Computed values

Compound, Case, Functional, Remark, Result
amorphous In-Ga-Zn oxide (In:Ga:Zn = 1:1:4), hydroxyl's H at interstitial H (charge +1), LAK on r²SCAN geometries, "such values missed their lab check, which had only other elements; a learned potential made the glass; most sites include a lasting rearrangement of the glass", mean magnitude of the nuclear quadrupole coupling constant C_Q of ²H over the 5 sites whose O is bonded to 3 Zn 0.237 MHz
a-InGaZnO (In:Ga:Zn = 3:2:1), H on metal at an O vacancy holding one H (charge -1; with two electrons trapped on metals), DFT-r2SCAN, "such values missed their lab check, which had only other elements; a learned potential made the glass; most sites may ionize in a larger cell; some sites include a lasting rearrangement of the glass; most sites are probably less stable than at charge +1", "average of abs(C_Q) for hydrogen-2 over the 5 sites where it is bound to 1 In 0.058 MHz; average of abs(C_Q) for hydrogen-2 over the 5 sites where it is bound to 2 In 0.054 MHz; average absolute quadrupolar coupling constant C_Q of H-2, 4 sites bonded to 1 In and 1 Ga 0.072 MHz"